crystal & space group & case & method & remark & result \\
\hline
Cd5ZnS2Te4 & P1 & neutral O interstitial, 24-atom cell, from the pure elements & DFT (PBEsol) & - & formation energy -0.56 eV \\
tetragonal V$_{8}$Al & I4/mmm & (110) slab, 18.9 Å thin film & r2SCAN meta-GGA & - & density of states within about 0.2 eV of the Fermi level 1.378 states/eV per atom \\
monoclinic Ba$_{2}$Pd$_{5}$B$_{4}$ & C2/m & C$_\text{B}$ center (9-fold site), substitution level 1/12 & HSE06 hybrid DFT & doubtful: it includes the strain energy of another functional's geometry & substitution energy 0.60 eV \\
monoclinic Hf$_{4}$Pt$_{2}$NiPdGe$_{4}$ & Cm & - & HSE06 hybrid DFT & - & theoretical band gap 1.08 eV \\
A-site-ordered perovskite EuCu$_{3}$Mn$_{4}$O$_{12}$ & - & Fe$_\text{Mn}$ center, substitution level 1/8 & r2SCAN+SOC & not the ground state & density of states within about 0.4 eV of the Fermi level 0.264 states/eV per atom; net spin moment of the cell 44.79 μB; largest spin moment on one atom 5.991 μB; largest orbital moment on one atom, in size 0.430 μB \\
Ag6InSn & P-6m2 & - & HSE06 hybrid DFT & doubtful & density of states within about 0.4 eV of the Fermi level 0.228 states/eV per atom \\
tetragonal Hf$_{2}$PtAl$_{2}$ & P4/mbm & neutral Hf$_\text{Pt}$ center, supercell size: 40 atoms, reference: pure elements & PET-MAD-S 1.6 (machine-learned potential) & - & formation energy 3.87 eV \\
orthorhombic Ti$_{3}$MoRh & Cmcm & - & PET-MAD-S 1.6 (machine-learned potential) & - & volume 15.7 Å³/atom \\
tetragonal PH$_{4}$Br & P4/nmm & - & TASK & - & mean electron effective mass 0.53 m_e \\
hexagonal ZrAuZn$_{4}$ & P6/mmm & neutral Zn$_\text{Zr}$ center, supercell size: 36 atoms, reference: pure elements & DFT (PBEsol) & - & formation energy 1.98 eV \\
orthorhombic CsKMoOF$_{5}$ & Imm2 & - & HSE06 hybrid DFT & - & net magnetic moment 0.11 μB/atom \\
orthorhombic GaAl$_{7}$As$_{8}$ & Amm2 & Hg$_\text{Al}$ center (site 4 of 4), substitution level 1/21 & DFT (PBEsol) & doubtful & substitution energy 1.81 eV \\